Computed values

## Sr2Sb2O5 (P2_1/m)
DFT-r2SCAN results
remark: no self-trapped carrier was found
STH binding energy: 0.00 eV

## BiSc4Se3 (Pmmm)
r²SCAN+rVV10 results
mass density: 5.95 g/cm³
ΔE vs. competing phases: 70 meV per atom
cohesive energy (E_coh): 4.98 eV atom⁻¹
electronic density of states at the Fermi level N(EF): 0.59 per eV per atom